Simulation summary

formula & case & functional & remark & result \\
\hline
CF3CHO adsorbed on Rh(111) & - & r2SCAN+rVV10//rev-vdW-DF2 & the same calculation in rev-vdW-DF2 missed its lab check on binding energies; the slab's lower magnetic state isn't used & ΔG_ads (harmonic approximation, 200 °C, 10 Pa) -0.23 eV; ΔG_ads (harmonic approximation, 300 °C, 10 Pa) 0.06 eV; ΔG_ads (harmonic approximation, 400 °C, 10 Pa) 0.34 eV \\
[WO2(C6H5O7)(OH)]2− in water & distorted octahedral, singlet, ligand bound by 1 alcohol O and 2 carboxyl O, protonated at carboxyl O; ligand, in any protonation state: citrate & ωB97M-V/SMD//B3LYP-D4 with no outer waters & - & HOMO energy level (E_HOMO) -9.852 eV; LUMO energy (may be a diffuse state) 0.920 eV; continuum-model energy of solvation -711.8 kJ/mol; μ (center-of-mass origin) 3.28 D \\
amorphous InGaZnO4 of low density (5.24 g/cm³) & O atom (bonded to 1 In and 3 Zn; to 2 In and 1 Zn without the defect; 2.52 Å from the defect) at an O vacancy (charge +2; the missing O was bonded to 1 Ga and 2 Zn; nearest metals Zn at 2.1 Å, Zn at 3.1 Å, Zn at 3.3 Å, Zn at 3.4 Å and In at 3.4 Å) & r2SCAN meta-GGA & such values missed their lab check; a learned potential made the glass; includes a lasting rearrangement of the glass; the sign means little, as η is near 1 & ¹⁷O QCC (C_Q) -3.53 MHz; asymmetry parameter η of the electric field gradient tensor 0.97 \\
tetragonal (P42/nmc) Hf0.5Zr0.5O2 with Lu on 6.25% of the cation sites and compensating vacancies on 1.56% of the O sites & clamped to the polar phase's (111) plane at 0% biaxial strain, in its own lowest orientation, one quasi-random Hf15Zr15Lu2O63 cell & r2SCAN+rVV10 & not checked against measurements & ⟨ε_∞⟩ 4.88 \\
one Ti atom on free-standing pristine monolayer 1T-TiS2 & where it lands & r2SCAN+rVV10 & the spin state depends on the k-mesh & site-projected moment of Ti (Hirshfeld scheme) 1.10 Bohr magnetons; total spin magnetic moment 2.93 Bohr magnetons \\
wurtzite AlN with 12.5% Li and 25% Si on the cation sublattice & zero stress, one Al30Si12Li6N48 special quasirandom structure (SQS) & DFT-LDA & the same calculation in r2SCAN+rVV10 missed its lab check & basal-plane high-frequency permittivity ε_∞,11, 3 ∥ c 4.54; electronic dielectric constant along [0001] 4.76 \\
Si(110) with a full top-site H termination (one H per top Si atom) after adsorbing 2.4 HF per nm² & removal of one surface atom as SiF2(g), 1.25 nm² surface cell & rev-vdW-DF2//r2SCAN+rVV10 & not checked against measurements; a rebuilt layer, which a real surface needn't reach; an upper bound & minimum removal energy over the sites sampled, any ligands coming from the surface 1.63 eV \\
Ru(0001)-(2×2) with 0.25 ML of O in hcp sites & As atom (bonded to 3 H, and to Ru of the surface) of intact adsorbed AsH3, surface coverage 0.99 nm⁻² & RPBE ΔSCF on r2SCAN+rVV10 geometries & its lab check passed, but had no case like this; its calibration, in a metal, may not carry over; at best metastable, as a reacted form is lower & As 3d5/2 core-level binding energy relative to E_F (calibrated against one experimental peak) 42.37 eV \\